DFT results

r2SCAN with spin-orbit coupling run on TaOAt2 [#12] finished: energy gap from the r2SCAN meta-GGA with spin-orbit interaction = 0.68 eV